DFT results

Within SCAN+rVV10, Zn incorporated on the Li sublattice (Zn_Li) (site 3 of 3) in monoclinic Li₃TaO₄ (P2/c) (1 out of 12) (remark: doubtful: it includes the strain energy of another functional's geometry) is found to have a substitution energy of 4.50 eV.

Ti incorporated on the Hf sublattice (Ti_Hf) in cubic HfSb (P2₁3) (1 out of 16) was studied in PET-OMAD-S (machine-learned potential), where its substitution energy equals 0.19 eV.

Sn incorporated on the Ga sublattice (Sn_Ga) (12-fold site) in hexagonal IrGa₂ (P6̄2m) (1 out of 18) was studied in vdW-DF-cx (remark: doubtful: it includes the strain energy of another functional's geometry), where its substitution energy equals 0.94 eV.

Within PBEsol, Pd substituting for Fe (8-fold site) in Fe3Al2Si3 (P-1) (1 in 12) is found to have a substitution energy of 1.02 eV.

W incorporated on the Hf sublattice (W_Hf) in tetragonal Hf₄ZrN₄ (I4/m) (1 out of 16) was studied in PBEsol, where its substitution energy equals 2.98 eV.

Within r²SCAN+rVV10, Ni incorporated on the Sc sublattice (Ni_Sc) (site 2 of 2) in orthorhombic Sc₂S₃ (Fddd) (1 out of 16) is found to have a substitution energy of 6.00 eV.

Within PET-MAD-S 1.6 (machine-learned potential), In substituting for Pb in Hf5CuPb3 (P63/mcm) (1 in 12) is found to have a substitution energy of -0.19 eV.

Within HSE06, Sc incorporated on the Ta sublattice (Sc_Ta) in trigonal TaSi₂ (P3₁12) (1 out of 9) is found to have a substitution energy of 0.31 eV.